{"formula": "clean ruthenium (0001) surface", "case": "H2O adsorbed on a full inhibitor layer of methanesulfonic acid (bound by MeSO3H → CH3SO3* + ½ H2; 5.7 per nm²), 1.57 nm² slab cell, gas phase at 10 Pa", "xc": "transition-state theory on rev-vdW-DF2//r2SCAN+rVV10", "remark": "r2SCAN+rVV10 missed its lab check on layers' densities and losses; the reference surface relaxed to a lower form", "base-10 logarithm of the equilibrium fractional coverage of the intact adsorbate at 250 °C, without reactions": -6.5}